Computed values

At the r2SCAN+rVV10 level, La3BiTe2 in Cmmm shows a volume of 35 Å³ per atom.
According to r²SCAN, Ti2Ni2Pd in P4/mbm has a volume of 14 Å³ per atom.
According to r²SCAN, Ti2Fe2Ir2GaAl in P-4m2 has a volume of 13 Å³ per atom.
According to r2SCAN+rVV10, La6ZnN2 in I4/mmm has a volume of 26 Å³ per atom.
According to r²SCAN, PbGd2Si2S8 in Cc has a volume of 23 Å³ per atom.
According to r²SCAN, CuMnIrS4 in Imma has a volume of 17 Å³ per atom.
According to r2SCAN+rVV10, Tl3LaPu2Te6 in C2/m has a volume of 36 Å³ per atom.
At the r2SCAN+rVV10 level, PuCdBiSb in Pmmm shows a volume of 26 Å³ per atom.
According to r²SCAN, MnAsSe in P21/c has a volume of 21 Å³ per atom.
At the r2SCAN+rVV10 level, C16H12Cl3FeN2O2 in P-1 shows a volume of 11 Å³ per atom.
At the r²SCAN level, TmRu2Ge2 in I4/mmm shows a volume of 17 Å³ per atom.
According to r2SCAN+rVV10, Ba11Ta6S26 in P1 has a volume of 26 Å³ per atom.
At the r2SCAN+rVV10 level, SrCa3Pd in Pmn21 shows a volume of 38 Å³ per atom.
According to r²SCAN, Fe5CoPt2 in I4/mmm has a volume of 13 Å³ per atom.
According to r2SCAN+rVV10, Rb3NbTe3Se in R3m has a volume of 40 Å³ per atom.
At the r²SCAN level, CoGa2Al in Cmcm shows a volume of 14 Å³ per atom.